Computed values

r2SCAN+DMFT at 600 K gives MnGa2Se4 [I-4] (double counting: following, kelvin: 600) a proportion of states on the magnetic ions at the poorer edge of the DMFT band gap, defined as 0 if the gap is absent or set by a broad band of 0.00 %.

r²SCAN predicts that Ru2Ta(001) [#62] has a surface energy γ of 2.87 J m-2.

HSE gives AsIO5 [#9] an electronic dielectric constant of 3.62, a lowest optical phonon frequency at Γ of 70 1/cm and an ω_max(Γ) with LO–TO splitting of 957 1/cm.

r²SCAN predicts that Hf4N3 [R-3m] has a ΔHf of -1.72 eV atom⁻¹.

r²SCAN predicts that RbS2Tb [#166] has a shear modulus of 29 GPa and an E of 72 GPa.

r2SCAN+rVV10 predicts that O4PbZr(111) [#113] has a surface energy γ of 1.33 J m-2.

r2SCAN+rVV10 predicts that AlCuIn4Se8 [#111] has a shear modulus of 19 GPa and an E of 49 GPa.

r2SCAN+U gives Li2Co(CO3)2 [P21/c] a shear modulus of 32 GPa and an E of 83 GPa.

r²SCAN predicts that ilmenite CdSnO3 [R-3] has a r2SCAN Boltzmann-transport lattice thermal conductivity κl along the best-conducting direction at 300 K of 9.29 W m-1 K-1.

r²SCAN predicts that MgO3Zr [#161] has a lattice thermal conductivity κa at 300 K from r2SCAN BTE calculations of 10.27 W m-1 K-1, a κph(300 K) parallel to b from the Peierls–Boltzmann equation at the r²SCAN level of 10.27 W m-1 K-1, a c-axis lattice thermal conductivity at 300 K from the Boltzmann transport equation with r2SCAN of 11.26 W m-1 K-1, a phonon mean free path at which the normalized cumulative κL reaches 0.5 (BTE with r2SCAN, T = 300 K) of 50.5 nm, an isotopically pure average lattice thermal conductivity at 300 K (r2SCAN, BTE) of 10.75 W m-1 K-1 and a r2SCAN BTE 4ph share of heat-carrying phonon scattering at T = 300 K of 3.0 %.

r2SCAN+rVV10 gives F3Li4 [#166] a lowest optical phonon frequency at Γ of 102 1/cm and an ω_max(Γ) without LO-TO splitting of 630 1/cm.

HSE gives SmAg3Te3 [R-3] (remark: 4f levels left out) a calculated Eg of 1.71 eV.

HSE predicts that zincblende BP [#216] (temperature: 300) has a lattice thermal cond. κ_latt ∥ c (T = 300 K, HSE06, Boltzmann eq.) of 554.73 W m-1 K-1. As measured, it has a thermal conductivity of 500 W/(m K) (cubic, 298 K).

r²SCAN gives Mn2O6Sc [#162] a phonon mean free path at which the normalized cumulative κL reaches 0.5 (BTE with r2SCAN, T = 300 K) of 31.0 nm and a r2SCAN BTE 4ph share of heat-carrying phonon scattering at T = 300 K of 3.2 %.

a photodiode's simulation (drift-diffusion, with HSE06's gap and AMSET on r2SCAN's bands) predicts that ErNaP2S6 [#2] has a PD bandwidth of 1.56 GHz, a bandwidth-efficiency product of 1.56 GHz, a saturation photocurrent per unit area of 155.0 A/cm² and a quantum efficiency η at λ = 213 nm of 100 %.

r²SCAN gives InMg4Ni [#71] a volume per atom of 20.1 Å^3/atom.